{"formula": "ordered Sn0.2Si0.8C", "sg": "R3m", "xc": "GFN1-xTB (tight binding)", "elastic constant C13 [GPa]": 81.32, "elastic constant C33 [GPa]": 421.2, "elastic constant C44 [GPa]": 92.91}